Calculated properties

PBEsol+DMFT run on MAX-phase V₂GaC, under biaxial strain of +2% in the (0001) plane finished: largest long-lived d-shell local moment in the paramagnetic state = 0.138 Bohr magnetons, highest instantaneous on-site magnetic moment of the d electrons = 1.800 Bohr magnetons, effective mass enhancement = 1.212
PBEsol+DMFT run on Mn5Fe2Co3 (P4/mmm), +2% biaxial strain in the (100) plane finished: largest long-lived d-shell local moment in the paramagnetic state = 3.123 Bohr magnetons, highest instantaneous on-site magnetic moment of the d electrons = 3.383 Bohr magnetons
PBEsol+DMFT run on Nb2RuIrO8 (Imm2), +1% biaxial strain in the (001) plane finished: largest long-lived d-shell local moment in the paramagnetic state = 0.806 Bohr magnetons, highest instantaneous on-site magnetic moment of the d electrons = 1.430 Bohr magnetons
PBEsol+DMFT run on L21 Co₂FeSi, [001]–[110] shear strain: +3.6% finished: largest long-lived d-shell local moment in the paramagnetic state = 2.474 Bohr magnetons, highest instantaneous on-site magnetic moment of the d electrons = 2.690 Bohr magnetons
PBEsol+DMFT run on Hf₄Fe₄Cu₂Rh₂AlIn₃ (Fmm2) finished: largest long-lived d-shell local moment in the paramagnetic state = 0.795 Bohr magnetons, highest instantaneous on-site magnetic moment of the d electrons = 1.837 Bohr magnetons, effective mass enhancement = 1.881
PBEsol+DMFT run on Y2Mo2O7 (Fd-3m), +1% biaxial strain in the (001) plane finished: largest long-lived d-shell local moment in the paramagnetic state = 1.683 Bohr magnetons, highest instantaneous on-site magnetic moment of the d electrons = 2.153 Bohr magnetons, effective mass enhancement = 4.305
PBEsol+DMFT run on CrCo₄Ga₃ (P4/mmm) finished: largest long-lived d-shell local moment in the paramagnetic state = 1.847 Bohr magnetons, highest instantaneous on-site magnetic moment of the d electrons = 2.624 Bohr magnetons
PBEsol+DMFT run on Fe₂Ni (P3̄m1) finished: largest long-lived d-shell local moment in the paramagnetic state = 2.283 Bohr magnetons, highest instantaneous on-site magnetic moment of the d electrons = 2.597 Bohr magnetons
PBEsol+DMFT run on ZrNi4Sb (F-43m), +2.4% biaxial strain in the (001) plane, other dimensions held finished: largest long-lived d-shell local moment in the paramagnetic state = 0.142 Bohr magnetons, highest instantaneous on-site magnetic moment of the d electrons = 1.012 Bohr magnetons, effective mass enhancement = 1.625
PBEsol+DMFT run on La₂Nb₂O₇ (C2/m), with the lattice vectors of La₂Ti₂O₇ finished: largest long-lived d-shell local moment in the paramagnetic state = 0.269 Bohr magnetons, highest instantaneous on-site magnetic moment of the d electrons = 1.462 Bohr magnetons, effective mass enhancement = 1.305
PBEsol+DMFT run on TiGeO₄ (I4̄), with the lattice vectors of SiGeO₄ finished: largest long-lived d-shell local moment in the paramagnetic state = 0.000 Bohr magnetons, highest instantaneous on-site magnetic moment of the d electrons = 1.209 Bohr magnetons
PBEsol+DMFT run on MnFe₃PtNi₃ (Cm), [010]–[001] shear strain: +3.6% (remark: not the ground state) finished: largest long-lived d-shell local moment in the paramagnetic state = 3.095 Bohr magnetons, highest instantaneous on-site magnetic moment of the d electrons = 3.376 Bohr magnetons